Calculated properties

We ran r²SCAN on r²SCAN+rVV10 geometries on the reaction Si-O + CH3OH → Si-OCH3 + H-O of one molecule with one Si-O bond in porous organosilicate glass (SiCOH) with a CH3:Si ratio of 2:3 (Si27C18O45H54 model) (scission of a representative 1.62 Å bond, with 3 O and 1 C around the attacked silicon and 2 Si subtending 150° at the leaving oxygen) (remark: barely checked against measurements; the glass is a bond-switching model; probably about 0.2 eV too low, to judge by coupled cluster on molecules) and found that its TS energy (relative to the isolated molecule and bare glass) is 1.53 eV and its reaction barrier measured from the molecule's most stable state beside the bond is 1.72 eV.
We ran PBE0-D3(BJ) on r²SCAN+rVV10 geometries on the reaction Si-O + HBr → Si-Br + H-O of one molecule with one Si-O bond in Si28B6P4O75 model of BPSG with three B and two P for every 14 Si (one bond selected for low product energy, r = 1.6 Å, CN(attacked Si) = 4 O, CN(leaving O) = 1 B + 1 Si, angle at the leaving atom 140°) (remark: barely checked against measurements; the glass is a bond-switching model; probably about 0.2 eV too low, to judge by coupled cluster on molecules) and found that its TS energy (relative to the isolated molecule and bare glass) is 1.52 eV and its reaction barrier measured from the molecule's most stable state beside the bond is 1.82 eV.
We ran rev-vdW-DF2 on r²SCAN+rVV10 geometries on the reaction Si-Si + HCl → Si-Cl + H-Si of one molecule with one Si-Si bond in amorphous Si44O66 (SiOₓ, x = 1.5) (one typical site, d(Si–Si) = 2.33 Å, attacked Si bound to 3 O + 1 Si, leaving Si to 1 O + 3 Si, ∠(attacked–leaving–neighbor) = 104°, 108°, 114°) (remark: barely checked against measurements; the glass is a bond-switching model; other bonds change too; probably about 0.2 eV too low, to judge by coupled cluster on molecules) and found that its TS energy (relative to the isolated molecule and bare glass) is 1.66 eV and its reaction barrier measured from the molecule's most stable state beside the bond is 1.82 eV.
When the reaction In-O + NH3 → In-NH2 + H-O of one molecule with one In-O bond in InGaZnO4 in non-crystalline form (one In–O bond (2.12 Å, chosen for a low saddle-point energy), In under attack 6-fold coordinated by O, leaving O shared by 1 Zn and 2 In at 116° and 138° to the bond) is calculated with PBE0-D3(BJ) on r²SCAN+rVV10 geometries (remark: barely checked against measurements; a learned potential made the glass; other bonds change too; probably about 0.2 eV too low, to judge by coupled cluster on molecules; the search is unsure in glasses with a metal), the TS energy (relative to the isolated molecule and bare glass) is 0.61 eV.
We ran rev-vdW-DF2//r²SCAN+rVV10 on the etch step (*O)3SiF + HCl(g) + NH3(g) → (*O)2SiClF + *OH + NH3(g) (HCl breaking the Si-O back bond, with NH3 as the proton's relay) on amorphous SiO2 with 4.1 OH per nm² (at the Si that starts bonded to F at 1.58, O at 1.60, O at 1.61 and O at 1.63 Å, whose 1.63 Å bond breaks, 1.45 nm² cell) (remark: r2SCAN+rVV10 missed its lab check on barriers; a higher saddle may lie on the way; one patch of a glass that a learned potential made; one site of one small amorphous model; the reference surface relaxed to a lower form; the saddle covers only a later part of the step; the surface is metastable, as it has a lower form) and found that its E(TS) − E(separated reactants) is -0.27 eV.
When the reaction Si-O + NH3 → Si-NH2 + H-O of one molecule with one Si-O bond in amorphous Hf2Si2O5N2 (at one 1.59 Å bond picked as typical, with the attacked Si bonded to 4 O, and the leaving O to 1 Si and 1 Hf at an angle of 129° to the bond) is calculated with r²SCAN on r²SCAN+rVV10 geometries (remark: barely checked against measurements; a learned potential made the glass; probably about 0.2 eV too low, to judge by coupled cluster on molecules; the search is unsure in glasses with a metal; the highest of 2 saddles; a higher saddle may lie on the way), the TS energy (relative to the isolated molecule and bare glass) is 3.41 eV.
We ran PBE0-D3(BJ) on r²SCAN+rVV10 geometries on the reaction Ta-O + H2S → Ta-SH + H-O of one molecule with one Ta-O bond in Ta2O5 in non-crystalline form (lowest value found among bonds of this type) (remark: barely checked against measurements; a learned potential made the glass; probably about 0.2 eV too low, to judge by coupled cluster on molecules; the search is unsure in glasses with a metal; not counting bonds whose product is barely a minimum; the attacked bond doesn't fully break; a higher saddle may lie on the way) and found that its TS energy (relative to the isolated molecule and bare glass) is 0.69 eV.
When the reaction O-H* + WF6 → O-WF5* + HF (first ligand exchange) on β-Si3N4(0001) with 6.0 OH and 6.0 NH per nm² (1.50 nm² cell) is calculated with RPBE//r²SCAN+rVV10 (remark: r2SCAN+rVV10 missed its lab check on barriers; a lower path may exist), the ΔE‡ relative to separated reactants is 1.66 eV and the E(TS) − E(adsorbed products) is 0.80 eV.
We ran PBE0-D3(BJ) on r²SCAN+rVV10 geometries on the reaction Ga-O + NH3 → Ga-NH2 + H-O of one molecule with one Ga-O bond in Ga2O3 in non-crystalline form (one representative bond, d(Ga–O) = 1.88 Å, forming ∠Ga–O–Ga = 123° and 136°, attacked Ga bound to 4 O, leaving O to 3 Ga) (remark: barely checked against measurements; a learned potential made the glass; other bonds change too; probably about 0.2 eV too low, to judge by coupled cluster on molecules; the search is unsure in glasses with a metal; the attacked bond doesn't fully break) and found that its TS energy (relative to the isolated molecule and bare glass) is 2.13 eV.
When the reaction Ge-Ge + H2 → Ge-H + H-Ge of one molecule with one Ge-Ge bond in amorphous GeSe (lowest found in a search over such bonds) is calculated with r²SCAN+rVV10 (remark: barely checked against measurements; a learned potential made the glass; probably about 0.2 eV too low, to judge by coupled cluster on molecules), the TS energy (relative to the isolated molecule and bare glass) is 0.86 eV.
We ran PBE0-D3(BJ) on r²SCAN+rVV10 geometries on the reaction W-O + NH3 → W-NH2 + H-O of one molecule with one W-O bond in WO3 in non-crystalline form (chosen W–O bond of 1.69 Å (attacked W: 6 O neighbours, leaving O: 1 W neighbours)) (remark: barely checked against measurements; a learned potential made the glass; its cells are open ones, with large voids; probably about 0.2 eV too low, to judge by coupled cluster on molecules; the search is unsure in glasses with a metal; the attacked bond doesn't fully break) and found that its TS energy (relative to the isolated molecule and bare glass) is 0.99 eV.
We ran PBE0-D3(BJ) on r²SCAN+rVV10 geometries on the reaction Na-O + H2 → Na-H + H-O of one molecule with one Na-O bond in Na2Si2O5 in non-crystalline form (at a representative 2.24 Å Na–O bond, with the attacked Na coordinated by 5 O, and the leaving O by 1 Si and 3 Na at 86°, 116° and 120° to that bond) (remark: barely checked against measurements; a learned potential made the glass; other bonds change too; probably about 0.2 eV too low, to judge by coupled cluster on molecules; the search is unsure in glasses with a metal; the attacked bond doesn't fully break; includes a lasting rearrangement of the glass) and found that its TS energy (relative to the isolated molecule and bare glass) is 1.59 eV.